Compound & Symmetry & Case & Theory & Remark & Result \\
\hline
CuAlGe2P4 & I-4 & - & r2SCAN & - & shear modulus G 58 GPa; Young's modulus 143 GPa \\
HgWSe2 & P-6m2 & - & HSE06+D3 & - & heat of formation -0.44 eV atom⁻¹ \\
Tb2CrTaO7 & P4122 & - & r²SCAN+U & - & heat of formation -3.45 eV atom⁻¹ \\
Zn3Be2S5 & I-4m2 & - & HSE06 & - & heat of formation -1.02 eV atom⁻¹ \\
OsW2Te4 & P1 & - & HSE06 & - & theoretical band gap 0.78 eV \\
ZnBe15O16 & R3m & - & r2SCAN & - & bulk modulus B 217 GPa \\
Nb2CH & R-3m & (0001) face & r2SCAN & - & electron work function 4.54 eV \\
Ba3TiO5 & Amm2 & - & r2SCAN & without LO-TO splitting & maximum zone-center phonon frequency (no LO-TO splitting) 545 cm⁻¹ \\
YBiAl2O6 & R3 & - & at 0 K, r²SCAN & - & largest linear electro-optic coefficient at constant strain 17.03 pm/V; clamped (n³r)_max 179.7 pm/V; largest clamped electro-optic figure of merit n³r/ε with ε along the field 3.62 pm/V \\
Pd2Ag2Be & P63/mmc & - & a learned potential, on a structure that the potential relaxed and DFT didn't & - & MLIP-relaxed volume (no DFT relaxation) 14.14 A^3/atom; formation energy from a machine-learning potential on its own relaxed structure without DFT relaxation -0.251 eV atom⁻¹; energy relative to competing phases from a machine-learning potential, on a geometry optimized with the potential but not with DFT 75 meV per atom \\
Ti3InC2 MAX phase & - & spin-orbit: if heavy & phonons alone in r²SCAN, at 300 K & - & phonon-limited electrical resistivity at 300 K (r2SCAN, including any spin-orbit correction) 14.20 uOhm cm; electronic mean free path ℓ at T = 300 K from r²SCAN, with any spin–orbit coupling correction included 14.4 nm \\
ScAsS & P3m1 & - & r2SCAN & - & volume per atom 21.0 A^3/atom \\
CuZnVO4 & R3 & - & r²SCAN+U & - & bulk modulus B 106 GPa \\
BaPt2B2 & I4/mmm & (101) face & LDA & - & surface energy 1.01 J m-2 \\
V2O3F2 & C2/m & - & r²SCAN+U+rVV10 & - & bulk modulus B 71 GPa \\
NbOsSb & F-43m & (100) surface & r2SCAN & - & surface energy 2.40 J m-2 \\